Computed values

Ca7GeTe8F48 (space group Imm2, orthorhombic) by r²SCAN → E_f -2.81 eV per atom
In3AsSe3 (space group Pmn2_1, orthorhombic) by r2SCAN+rVV10 → E_f -0.57 eV per atom
LiCd2Al5Te10 (space group I-4, tetragonal) by r2SCAN+rVV10 → E_f -0.61 eV per atom
Mg3Co2Mn2O8 (space group C2/m, monoclinic) by r2SCAN+U → E_f -2.21 eV per atom
RbHf2N3 (space group P-3m1, trigonal) by r²SCAN → E_f -1.55 eV per atom
Na3CaCuMo3O12 (space group Ia-3) by r²SCAN → E_f -2.20 eV per atom
Ba3ScHfZrO8F (space group Imma, orthorhombic) by HSE06 → E_f -3.50 eV per atom
BaZn(PO4)F (space group Pna2_1, orthorhombic) by r²SCAN → E_f -2.79 eV per atom
LaOsAl2 (space group Cmcm, orthorhombic) by PBEsol → E_f -0.42 eV per atom
NaNbTe2 (space group R3m, rhombohedral) by r2SCAN+rVV10 → E_f -0.76 eV per atom
NaNb4O5Cl (space group P4/mmm, tetragonal) by r²SCAN → E_f -2.29 eV per atom
K2SeS4 (space group P2_12_12, orthorhombic) by rev-vdW-DF2 → E_f -0.56 eV per atom